HSE06@PBE gives the (110) surface of chalcopyrite MgSiN2 [I-42d] (6.5 Å film) a CBM depth below vacuum of 2.58 eV.
MACE-MPA-0 (machine-learned potential) gives a (100) slab of Cu₂O₃Sr [Pmmn] (6.0 Å slab) (remark: doubtful) a surface energy per unit area of 0.78 J/m2.